Simulation summary

optB88-vdW//rev-vdW-DF2 run on dissociation HCOOH* → COOH* + H* on the Mo(110) surface precovered with 1.1 toluene molecules per nm², A = 1.75 nm² (remark: not checked against measurements) finished: reaction energy E_rxn, non-interacting separate adsorbates = -0.40 eV
HSE run on beta-gallia, Mn-on-Ga substitution (Mn_Ga), Ga_oct site, q = 0, total spin moment 4 μ_B per defect finished: d(Mn–O) for the 2 closest O atoms = 1.92 angstrom, stretching force constant between manganese and each of its 2 nearest oxygen atoms = 7.3 eV/Å², separation between manganese and its 3rd closest neighbouring oxygen atom = 1.97 angstrom, Mn–O bond-stretching force constant k (3rd closest O atom) = 5.9 eV/Å², 4th shortest Mn–O interatomic distance = 2.02 angstrom, Mn–O stretching force constant for the 4th nearest O atom = 4.0 eV/Å²
r2SCAN with semicore states run on a-In–Ga–Zn–O with cation ratio In:Ga:Zn = 1:4:1, Ga atom (bonded to 4 O at 1.82 to 1.88 Å) (the higher in coupling of 2 such), pristine, quenched model 8 (remark: such values missed their lab check; a learned potential made the glass) finished: NQCC C_Q for Ga-71 = 13.7 MHz
LAK with a full core hole on r2SCAN geometries run on low-density a-InGaZnO4 model with ρ = 5.24 g·cm⁻³, O atom (of a hydroxyl; neighbours In at 2.02 Å (which has 4 O), In at 2.12 Å (5 O); H at 0.996 Å; 1.0 Å from the defect) at interstitial H (charge +1; as a hydroxyl; nearest metals Zn at 2.4 Å, In at 2.5 Å, In at 2.7 Å, In at 2.7 Å and Zn at 3.6 Å) (remark: such values missed their lab check; a learned potential made the glass) finished: O K-edge XANES onset shift (same atom, with defect minus without) = 2.00 eV, ΔE_centroid (O K-edge XAS, relative to the same atom without the defect) = 1.07 eV
r²SCAN run on a-In–Ga–Zn–O with cation ratio In:Ga:Zn = 2:3:1, O atom (bonded to 1 In and 2 Ga; 1.75 Å from the defect) at interstitial H (charge -1; as a hydroxyl; nearest metals Ga at 2.3 Å, Ga at 2.3 Å, Ga at 2.7 Å, In at 2.8 Å and In at 2.9 Å) (remark: not checked against measurements; a learned potential made the glass; metals trap two of the electrons, and in HSE06 such forms are almost never as stable as charge +1; without the cell's charged background, about 0.2 eV higher per unit of positive charge; with the core hole its sign may differ) finished: initial-state ΔBE(O 1s) vs. the O mean in the defect-free film = 0.33 eV, initial-state oxygen 1s core-electron binding energy minus that of the same atom without the defect = 0.15 eV
rev-vdW-DF2 run on reaction Sc(acac)3* + H* → Sc(acac)2* + Hacac* on Sc/Si-terminated ScSi(010) (axes c < a < b), Hacac: acetylacetone (enol), acac: acetylacetonate (remark: this method puts whole depositions too far uphill) finished: reaction energy E_rxn, non-interacting separate adsorbates = -0.10 eV
r2SCAN ΔSCF run on a-In–Ga–Zn–O with cation ratio In:Ga:Zn = 1:3:2, O atom (of those within 4 Å) whose 1s level changes most at an O vacancy holding one H (charge +1) (remark: not checked against measurements; a learned potential made the glass; some sites include a lasting rearrangement of the glass) finished: O 1s XPS BE shift variability between sites (1 SD, n = 24) = 0.50 eV
rev-vdW-DF2 run on cluster of 2 Mn atoms on a single layer of 1T-HfS2, best structure from the search, no reaction with the substrate (remark: the same calculation in r2SCAN+rVV10 missed its lab check) finished: energy per atom to break the cluster up completely into isolated adatoms on the surface = -0.30 eV, dissociation energy for loss of one atom as an isolated adatom = -0.61 eV, per-atom atomization energy of the supported cluster, to free atoms and the bare surface = 2.37 eV